Computed values

We ran r2SCAN+rVV10 on rev-vdW-DF2 geometries on an ordered monolayer of the phosphonic acid C12H27O3P (R-PO(OH)2 → RPO3H* + ½ H2, R = dodecyl) on bare Cu(111) (5.21 molecules per nm², 2 per cell) (remark: not checked against measurements) and found that its reaction energy per molecule relative to the uncoated surface and gas-phase molecules (negative = favorable) is -2.57 eV and its bare-surface work function Φ_0 is 4.95 eV.